## BaIr2GaAs in No. 107
r²SCAN results
(1/ρ)(dρ/dT) at 300 K: 0.35 % per K
electrical resistivity at 77 K: 4.9 μΩ·cm
ρ_wire (8 nm, 300 K, best of three axes): 32 μΩ·cm
electronic mean free path λ at T = 300 K weighted by contribution to the current: 13 nm
Drude momentum relaxation time at 300 K: 21 fs
electronic contribution to the thermal conductivity at 300 K (Wiedemann–Franz law): 29 W/(m K)

## PtTe in No. 166
PBEsol+SOC results
(1/ρ)(dρ/dT) at 300 K: 0.35 % per K
electrical resistivity at 77 K: 2.9 μΩ·cm
ρ_wire (8 nm, 300 K, best of three axes): 24 μΩ·cm
electronic mean free path λ at T = 300 K weighted by contribution to the current: 8.4 nm
Drude momentum relaxation time at 300 K: 9.8 fs
electronic contribution to the thermal conductivity at 300 K (Wiedemann–Franz law): 50 W/(m K)

## Ca2Pt3ZnSi4 in No. 115
r²SCAN results
(1/ρ)(dρ/dT) at 300 K: 0.37 % per K
electrical resistivity at 77 K: 4.2 μΩ·cm
ρ_wire (8 nm, 300 K, best of three axes): 32 μΩ·cm
electronic mean free path λ at T = 300 K weighted by contribution to the current: 5.7 nm
Drude momentum relaxation time at 300 K: 7.3 fs
electronic contribution to the thermal conductivity at 300 K (Wiedemann–Franz law): 30 W/(m K)

## BaZn3 in Pmmn
r²SCAN results
(1/ρ)(dρ/dT) at 300 K: 0.34 % per K
electrical resistivity at 77 K: 9.4 μΩ·cm
ρ_wire (8 nm, 300 K, best of three axes): 40 μΩ·cm
electronic mean free path λ at T = 300 K weighted by contribution to the current: 3.9 nm
Drude momentum relaxation time at 300 K: 5.9 fs
electronic contribution to the thermal conductivity at 300 K (Wiedemann–Franz law): 17 W/(m K)

## C15 LaPt2 in Fd-3m
r²SCAN results
(1/ρ)(dρ/dT) at 300 K: 0.34 % per K
electrical resistivity at 77 K: 6.0 μΩ·cm
ρ_wire (8 nm, 300 K, best of three axes): 51 μΩ·cm
electronic mean free path λ at T = 300 K weighted by contribution to the current: 9.7 nm
Drude momentum relaxation time at 300 K: 18 fs
electronic contribution to the thermal conductivity at 300 K (Wiedemann–Franz law): 26 W/(m K)

## YPdAuSi2 in No. 119
PBEsol+SOC results
(1/ρ)(dρ/dT) at 300 K: 0.37 % per K
electrical resistivity at 77 K: 2.2 μΩ·cm
ρ_wire (8 nm, 300 K, best of three axes): 19 μΩ·cm
electronic mean free path λ at T = 300 K weighted by contribution to the current: 11 nm
Drude momentum relaxation time at 300 K: 13 fs
electronic contribution to the thermal conductivity at 300 K (Wiedemann–Franz law): 56 W/(m K)

## 1T-TiTe2 in P-3m1
r²SCAN results
(1/ρ)(dρ/dT) at 300 K: 0.35 % per K
electrical resistivity at 77 K: 15 μΩ·cm
electronic mean free path λ at T = 300 K weighted by contribution to the current: 4.6 nm
Drude momentum relaxation time at 300 K: 9.8 fs
electronic contribution to the thermal conductivity at 300 K (Wiedemann–Franz law): 8.3 W/(m K)
Drude plasma energy: 2.4 eV

## CaMg2Au4 in No. 139
r²SCAN results
(1/ρ)(dρ/dT) at 300 K: 0.35 % per K
electrical resistivity at 77 K: 2.3 μΩ·cm
ρ_wire (8 nm, 300 K, best of three axes): 28 μΩ·cm
electronic mean free path λ at T = 300 K weighted by contribution to the current: 16 nm
Drude momentum relaxation time at 300 K: 15 fs
electronic contribution to the thermal conductivity at 300 K (Wiedemann–Franz law): 66 W/(m K)

## HfGeSe in No. 129
r²SCAN results
(1/ρ)(dρ/dT) at 300 K: 0.37 % per K
electrical resistivity at 77 K: 2.8 μΩ·cm
ρ_wire (8 nm, 300 K, best of three axes): 64 μΩ·cm
electronic mean free path λ at T = 300 K weighted by contribution to the current: 24 nm
Drude momentum relaxation time at 300 K: 34 fs
electronic contribution to the thermal conductivity at 300 K (Wiedemann–Franz law): 36 W/(m K)

## MgCuAl2 in Cmcm
r²SCAN results
(1/ρ)(dρ/dT) at 300 K: 0.40 % per K
electrical resistivity at 77 K: 0.65 μΩ·cm
ρ_wire (8 nm, 300 K, best of three axes): 15 μΩ·cm
electronic mean free path λ at T = 300 K weighted by contribution to the current: 21 nm
Drude momentum relaxation time at 300 K: 18 fs
electronic contribution to the thermal conductivity at 300 K (Wiedemann–Franz law): 120 W/(m K)

## Heusler AgAuZn2
r²SCAN results
(1/ρ)(dρ/dT) at 300 K: 0.34 % per K
electrical resistivity at 77 K: 1.5 μΩ·cm
ρ_wire (8 nm, 300 K, best of three axes): 17 μΩ·cm
electronic mean free path λ at T = 300 K weighted by contribution to the current: 14 nm
Drude momentum relaxation time at 300 K: 8.6 fs
electronic contribution to the thermal conductivity at 300 K (Wiedemann–Franz law): 110 W/(m K)

## tau4-FeAl3Si2 in No. 60
r²SCAN results
(1/ρ)(dρ/dT) at 300 K: 0.40 % per K
electrical resistivity at 77 K: 7.2 μΩ·cm
ρ_wire (8 nm, 300 K, best of three axes): 53 μΩ·cm
electronic mean free path λ at T = 300 K weighted by contribution to the current: 4.0 nm
Drude momentum relaxation time at 300 K: 8.8 fs
electronic contribution to the thermal conductivity at 300 K (Wiedemann–Franz law): 9.9 W/(m K)

## Y2RhIrAl in No. 44
r²SCAN results
(1/ρ)(dρ/dT) at 300 K: 0.35 % per K
electrical resistivity at 77 K: 7.4 μΩ·cm
ρ_wire (8 nm, 300 K, best of three axes): 27 μΩ·cm
electronic mean free path λ at T = 300 K weighted by contribution to the current: 5.4 nm
Drude momentum relaxation time at 300 K: 9.7 fs
electronic contribution to the thermal conductivity at 300 K (Wiedemann–Franz law): 18 W/(m K)

## rock-salt YSb in Fm-3m
r²SCAN results
(1/ρ)(dρ/dT) at 300 K: 0.36 % per K
electrical resistivity at 77 K: 3.8 μΩ·cm
ρ_wire (8 nm, 300 K, best of three axes): 94 μΩ·cm
electronic mean free path λ at T = 300 K weighted by contribution to the current: 34 nm
Drude momentum relaxation time at 300 K: 45 fs
electronic contribution to the thermal conductivity at 300 K (Wiedemann–Franz law): 30 W/(m K)

## YAg2 in No. 139
r²SCAN results
(1/ρ)(dρ/dT) at 300 K: 0.35 % per K
electrical resistivity at 77 K: 2.2 μΩ·cm
ρ_wire (8 nm, 300 K, best of three axes): 27 μΩ·cm
electronic mean free path λ at T = 300 K weighted by contribution to the current: 16 nm
Drude momentum relaxation time at 300 K: 21 fs
electronic contribution to the thermal conductivity at 300 K (Wiedemann–Franz law): 66 W/(m K)

## Nb2AlC MAX phase
r²SCAN results
(1/ρ)(dρ/dT) at 300 K: 0.42 % per K
electrical resistivity at 77 K: 1.6 μΩ·cm
ρ_wire (8 nm, 300 K, best of three axes): 21 μΩ·cm
electronic mean free path λ at T = 300 K weighted by contribution to the current: 8.8 nm
Drude momentum relaxation time at 300 K: 13 fs
electronic contribution to the thermal conductivity at 300 K (Wiedemann–Franz law): 45 W/(m K)